DFT results

When a free-standing (001) slab of tetragonal (P42/nmc) ZrO2 with 2 cation layers (orientation given for a 3.6 × 3.6 × 5.2 Å bulk cell, top and bottom each with 2 × (O exchanged for 2 F) per 26 Å²) is calculated with r²SCAN+rVV10 (remark: not checked against measurements; the film left that phase as it relaxed, and what it became depends on the search), the effective coordination number in cation layer 1 from the surface, averaged over both faces is 6.9.
When an unsupported 5-cation-layer HfO2 (010) slab cleaved from the antipolar Pbca phase (orientation given in the axes of a 10.0 × 5.2 × 5.0 Å cell, both faces clean) is calculated with r²SCAN+rVV10 (remark: not checked against measurements), the effective coordination number in cation layer 1 from the surface, averaged over both faces is 5.2, the effective coordination number in cation layer 2 from the surface, averaged over both faces is 6.7 and the effective coordination number in cation layer 3 from the surface, averaged over both faces is 6.9.
When a substrate-free Hf0.5Zr0.5O2 film 6 cation layers thick, cut parallel to the (100) plane of the monoclinic P21/c crystal (27 Å² in-plane cell with alternate Hf and Zr layers, 2 O removed and 2 NH substituted at each of the two surfaces) is calculated with r²SCAN+rVV10 (remark: not checked against measurements), the effective coordination number in cation layer 1 from the surface, averaged over both faces is 5.7, the effective coordination number in cation layer 2 from the surface, averaged over both faces is 6.6 and the effective coordination number in cation layer 3 from the surface, averaged over both faces is 6.8.
When a (100)-cut slab of B1-MgO (Fm-3m) with 8 cationic layers and vacuum on both sides (2×2 supercell, 1 × (O adsorbed as peroxide) per 35 Å² cell on each surface) is calculated with r²SCAN+rVV10 (remark: not checked against measurements), the effective coordination number in cation layer 1 from the surface, averaged over both faces is 5.4, the effective coordination number in cation layer 2 from the surface, averaged over both faces is 6.0, the effective coordination number in cation layer 3 from the surface, averaged over both faces is 6.0 and the effective coordination number in cation layer 4 from the surface, averaged over both faces is 6.0.